Simulation summary

Compound  Symmetry  System  Theory  Remark  Specific surface energy [J m-2]
rhombohedral La1 Na1 Te2(10-10) slab  R-3m, no. 166  7.9 Å film  DFT (PBEsol)  -  0.69
alpha-sodium aluminate(11-20) slab  -  5.7 Å film  optB86b-vdW  doubtful: it includes the strain energy of another functional's geometry  1.53
CoNi3  P63/mmc  (0001) surface, 8.0 Å film  MEAM (force field)  -  1.61
orthorhombic barium monosilicide (BaSi)  Cmcm, no. 63  (001) surface plane, 16.4 Å film  rSCAN  doubtful: it includes the strain energy of another functional's geometry  0.47